First-principles data

## strontium copper scandium telluride SrCuScTe3 [Cmcm]
r2SCAN+rVV10 results
total magnetic moment per atom: 0.0 μB/atom

## Ti4Al5 [I4/mmm]
DFT (r2SCAN) results
total magnetic moment per atom: 0.0 μB/atom

## nickel gallium chromium oxide NiGaCrO4 [P4122]
r2SCAN+U results
total magnetic moment per atom: 0.0 μB/atom

## ilmenite cadmium titanium oxide [R-3]
hybrid DFT (HSE06) results
total magnetic moment per atom: 0.0 μB/atom